Calculated properties

Formula & System & Method & Remark & Carbon 1s ionisation energy referred to the adsorbate-free surface's vacuum level after calibration against a single measured line [eV] \\
\hline
clean (100) surface of silicon with p(2×2) ordering of buckled dimers & C atom (in C5H7O; bonded to 2 C, and to Si of the surface) of reacted acetylacetone (enol) (split into C5H7O (on Si) and OH (on Si)), surface coverage 0.85 nm⁻² & HSE06 ΔSCF on r2SCAN+rVV10 geometries & other products may be lower; less sure, as electrons probably drifted into a level that the hole pulls down & 289.44 \\